DFT results

Q: What does HISS give for interstitial vanadium (V, which isn't a vacancy) in diamond-cubic Ge [Fd-3m] (net spin 3 μB at charge +2 and 4 μB at charge +1) (remark: this method missed its lab check)?
A: The (2+/+) thermodynamic transition level above the valence band edge is 0.47 eV and the (2+/+) thermodynamic transition level below the conduction band edge is 0.60 eV.